First-principles data

Calculations on a complex of In replacing Hf and Sc replacing Hf in baddeleyite-type hafnium oxide (charge -1, spin 1/2, about C1 symmetry, nucleus: O with 2 Hf at 2.01 to 2.12 Å and 1 In at 2.11 Å, 2.93 Å from the atom with the most spin) with PBEsol on HSE06 geometries (remark: a lower, rearranged state exists) yield a ¹⁷O Fermi contact term of -4.04 MHz, a ¹⁷O anisotropic hfi parameter (A∥ − a)/2 of -6.89 MHz, a ¹⁷O C_Q of -2.44 MHz and a Voronoi spin population of the atom of 0.042 electrons.

Calculations on Rh on Zr's site in monoclinic ZrO2 (P21/c) (charge +1, spin 1, about C1 symmetry, nucleus: O with 1 Rh at 1.91 Å and 2 Zr at 2.13 to 2.14 Å, 1.91 Å from the atom with the most spin, mean of 2 alike) with DD-PBE0 on HSE06 geometries yield a ¹⁷O Fermi contact term of -5.32 MHz, a ¹⁷O anisotropic hfi parameter (A∥ − a)/2 of -8.98 MHz, a ¹⁷O C_Q of -6.50 MHz and a Voronoi spin population of the atom of 0.090 electrons.